DFT results

Calculations on a zinc substitutional on aluminum (site 2 of 7) in Hf5Al11 in P4mm (1 out of 22) with DFT-r2SCAN yield a density of states within about 0.4 eV of the Fermi level of 0.337 states/eV per atom.